Compound & Space group & Functional & Compression modulus [GPa] \\
\hline
HoFe2Si2 & I4/mmm, #139 & DFT-r2SCAN & 132 \\
CaNb$_2$O$_6$ & No. 14 & DFT-r2SCAN & 129 \\